Computed values

With PBEsol on HSE06 geometries, we obtain for the W_Ga defect in zinc blende gallium monoarsenide (charge 0, spin 1/2, about D2d symmetry, nucleus: As with 4 Ga at 2.45 to 2.46 Å, 6.17 Å from the atom with the most spin, mean of 4 alike) (remark: the ground state is unsure; the isotropic part lacks core polarization; in a test radical the isotropic part was over 25% off the all-electron value) an A_iso(⁷⁵As) of 11.3 MHz and a ⁷⁵As anisotropic hyperfine constant b (A∥ = a + 2b) of 1.73 MHz.